DFT results

According to r2SCAN, Cr3Pd12Zn [P4/mmm] has a formation energy of -0.20 eV per atom.

According to r2SCAN, Sc4Co2Ru [R-3m] has a mean Bader basin volume (Sc) of 12.1 Å³, a mean Bader basin volume (Co) of 25.2 Å³ and a mean Bader basin volume (Ru) of 23.3 Å³.

According to r2SCAN, Zr2TaFe [P4mm] has a magnetisation of 0.21 T and a spin polarisation at Fermi level of -17 %.

At the r2SCAN+U level, CsMgTiF6 [Imma] shows an electrons per atom (filled shells, Cs 5p) of 6.0, a band centre from the valence band top (filled shells, Cs 5p) of -8.53 eV, an electrons per atom (filled shells, Ti 3d) of 1.9, a band centre from the valence band top (filled shells, Ti 3d) of -3.63 eV, an electrons per atom (filled shells, F 2p) of 5.7 and a band centre from the valence band top (filled shells, F 2p) of -5.53 eV.